- BaCaMgTeO₆ (#216): SevenNet-0 (machine-learned potential) ΔEf -2.27 eV per atom